Simulation summary

| crystal | space group | system | method | remark | result |
|---|---|---|---|---|---|
| MgPbSn2Te4 | P2/m | neutral Pb-on-Te antisite (next to 1 Mg, 2 Pb and 3 Sn), 32-atom cell | r2SCAN | - | mean outward shift of the defect site's first shell of neighbours -0.054 Å; largest shift of a host atom 0.318 Å |
| tetragonal Zr3Pd2In | P4/mmm | neutral vacant Pd site, relative to the pure elements, supercell of 24 atoms | PBEsol | - | defect formation energy 2.48 eV |
| MgSn2ZnO4 | Pm | neutral O vacancy (site 1 of 4), 32-atom cell, from the pure elements | PBEsol+D3 | doubtful: it includes the strain energy of another functional's geometry | defect formation energy 4.36 eV |
| rhombohedral Mg2YBiO6 | R3 | Sn at the Bi position, 1 in every 4 substituted | PBEsol | - | substitution energy -0.56 eV |